First-principles data

Q: What does transition-state theory on ωB97M-V//r2SCAN+rVV10 give for the reaction HfCl4 → HfCl3* + Cl* on aminated monoclinic HfO2(001), with 3.8 bridging NH2 and 3.8 bridging OH per nm² (1.06 nm² cell, gas at 10 Pa) (remark: r2SCAN+rVV10 missed its lab check on sticking probabilities; a lower path may exist; the product can fall back, so it assumes a further step that takes 1 s; the slab has a lower form; with estimated vibrations)?
A: The log10 of the net rate per site in s⁻¹ at 150 °C, ignoring competing reactions is -7.6, the log10 of the net rate per site in s⁻¹ at 250 °C, ignoring competing reactions is -5.4, the log10 of the net rate per site in s⁻¹ at 350 °C, ignoring competing reactions is -4.6 and the log10 of the net rate per site in s⁻¹ at 450 °C, ignoring competing reactions is -4.0.

Q: What does r2SCAN+rVV10 give for H2 adsorbed on TiN(111), with a full layer of O in the places of the next N, and H on one O in three, carrying the product of O-H* + CoCp(CO)2 → O-Co(CO)2* + CpH (0.93 nm² surface unit cell) (remark: includes a rearrangement of the surface; the precursor's own reaction is doubtful)?
A: The nearest-neighbor distance from the molecule's H to surface Co is 1.72 Å, the adsorption-induced strain of the molecule's most stretched H–H bond is 9 % and the q_Bader of the adsorbed molecule is -0.01 e.

Task: estimate the r2SCAN+rVV10 result for the reaction O-H* + MoO2Cl2 → O-MoO2Cl* + HCl at a full inhibitor layer of benzoic acid (bound by PhCOOH + OH* → C7H5O2* + H2O; 3.4 per nm²), less one molecule per cell, on a-SiO2 with a surface OH coverage of 4.1 per nm² (1.45 nm² surface unit cell) (remark: not checked against measurements; one patch of a glass that a learned potential made; the slab has a lower form).
Answer: transition-state level, with the zero of energy at the separated reactants 0.04 eV, activation energy from the adsorbed state 0.99 eV, energy change of reaction from isolated reactants to adsorbed products -0.11 eV and overall reaction energy, separated reactants to separated products 0.01 eV

Task: estimate the transition-state theory on r2SCAN+rVV10 result for the reaction Hf(NMe2)4 → C8H23HfN4* + H* (by C-H scission; Hf(NMe2)4 = tetrakis(dimethylamido)hafnium) at a full inhibitor layer of butanethiol (bound by BuSH → C4H9S* + ½ H2; 6.1 per nm²), less one molecule per cell, on clean W(110) surface (1.48 nm² surface unit cell, gas-phase pressure of 10 Pa) (remark: not checked against measurements; a higher saddle may lie on the way; an unconfirmed saddle; the reference layer relaxed to a lower form; with estimated vibrations).
Answer: Arrhenius parameter Ea for the rate constant from the adsorbed state at 250 °C 2.68 eV, lg(A/s⁻¹) for the forward reaction of the adsorbed reactant, T = 250 °C 8.5, decadic logarithm of the rate coefficient in s⁻¹ for reaction out of the adsorbed state at 250 °C -17.3 and lg of the reactive collision probability at the surface at 250 °C -31.1